We ran r2SCAN on HSE06 geometries on the H_i defect in Ge (germanium) (at the measured lattice, charge 0, spin 1/2, about D3d symmetry, nucleus: Ge with 4 Ge at 2.45 Å, 6.95 Å from the atom with the most spin, mean of 6 alike) (remark: this charge is never the stable one; probably depends on the cell's size; the isotropic part lacks core polarization) and found that its isotropic ⁷³Ge hyperfine coupling a is -4.46 MHz and its axial ⁷³Ge hyperfine coupling b (A∥ = a + 2b) is -0.04 MHz.